crystal  symmetry  system  functional  remark  result  measured
NiPd3Si4  P2_1/m, #11  (001) face, no spin  r2SCAN  -  γ_surf 1.57 J m-2  -
Te2S  C2, #5  -  HSE06  -  calculated smallest direct band-gap energy E_g,dir 1.43 eV  -
TiWO5  P2_1, #4  -  PBEsol  -  bulk modulus 155 GPa  -
Ir7PtB8Br  Pmmn, #59  (001) face  r2SCAN  -  electron work function 5.25 eV  -
La12Mo11ReON35  P1, #1  -  HSEsol  -  net spin moment 0.00 μB/atom  -
KThIr3Ge3  P4/nmm, #129  -  r2SCAN+rVV10  -  bulk modulus 49 GPa  -
ordered NiGe0.25Si0.75  P2_1/m, #11  -  r2SCAN  -  net spin moment 0.00 μB/atom  -
BeB4  Pnma  -  r2SCAN  -  D_calc 2.10 g/cc; E_hull (compound itself excluded from the hull) 192 meV per atom; atomisation energy per atom 5.62 eV atom⁻¹; Fermi-level density of states 0.03 per eV per atom  BeB4 (tetragonal): density = 2.57 g/cm³ (300 K, pycnometric)
La4Mg3W3O18  P-1  Cd on La's site  the study of a defect in DD-RSH-CAM (with r2SCAN's lattice and size correction)  -  E_C − E_D (DD-RSH-CAM) 3.60 eV; defect acceptor level above the VBM (DD-RSH-CAM) 2.33 eV; depth of the deepest CTL from the closest band edge (DD-RSH-CAM functional) 2.33 eV  -
Cu3AsSe2S2  C2, #5  -  r2SCAN  -  ΔH_f -0.23 eV atom⁻¹  -
Mg2HfZrIr4  P4/mmm, #123  -  r2SCANh  -  ΔH_f -0.96 eV atom⁻¹  -
Sr3Ge2Sb4  Pc, #7  -  r2SCANh  -  calculated bandgap energy 1.16 eV  -
Ta3Al3C  Fd-3m, #227  -  r2SCAN  -  bulk modulus 204 GPa  -
AcSnGe  I4_1md, #109  (110) face  r2SCAN  -  γ_surf 0.61 J m-2  -
alpha-Cs2MoO4  -  (010) face  r2SCAN  -  γ_surf 0.24 J m-2  -
Ni3RhPt2  P4/mmm, #123  -  r2SCAN  -  ΔH_f -0.07 eV atom⁻¹  -
Sr2LaMoO5N  Cmc2_1, #36  -  r2SCAN  -  D_calc 4.91 g/cc; E_hull (compound itself excluded from the hull) -14 meV per atom; atomisation energy per atom 5.96 eV atom⁻¹  -
K2S  P-6, #174  -  HSE06  -  calculated smallest direct band-gap energy E_g,dir 3.09 eV  -
SrCuGe  P6_3/mmc, #194  -  r2SCAN  -  D_calc 5.30 g/cc; E_hull (compound itself excluded from the hull) 18 meV per atom; atomisation energy per atom 3.65 eV atom⁻¹; Fermi-level density of states 0.74 per eV per atom  -
CoRuAlSi  F-43m, #216  -  r2SCAN  -  ΔH_f -0.59 eV atom⁻¹  -
CsMgScSe3  Cmcm  -  r2SCAN+rVV10  -  average volume per atom 28.8 Å³ per atom  -
Rh4PtCu4Zn7Ge2  P4/mmm, #123  -  r2SCAN  -  modulus of rigidity 53 GPa; modulus of elasticity in tension 143 GPa  -
orthorhombic Cr2Mo3O12  -  (100) face, slab: large  the study of adsorption in HSE06+D4 (starting from r2SCAN's structures)  -  fluorine adsorption energy E_ads at the HSE06-D4 level 1.16 eV  -
VAl4  C2/m  -  r2SCAN  the magnetic order is undecided  net spin moment 0.00 μB/atom  -